According to scalar-relativistic r²SCAN, an isolated Be⁰–Cd⁰ atom pair (most stable electronic state found within the spin-unrestricted approach) has an expectation value of S² (1.5 Å apart) of 2.02, an expectation value of S² (1.6 Å apart) of 2.02, an expectation value of S² (1.8 Å apart) of 2.02, an expectation value of S² (2 Å apart) of 0.22, an expectation value of S² (2.2 Å apart) of 0.19 and an expectation value of S² (2.4 Å apart) of 0.10. According to scalar-relativistic r²SCAN, an isolated Br⁰–Y⁰ atom pair (most stable electronic state found within the spin-unrestricted approach) has an expectation value of S² (0.3 Å apart) of 2.00, an expectation value of S² (0.35 Å apart) of 2.00, an expectation value of S² (0.4 Å apart) of 2.00, an expectation value of S² (0.45 Å apart) of 2.00, an expectation value of S² (0.5 Å apart) of 0.00 and an expectation value of S² (0.6 Å apart) of 0.00.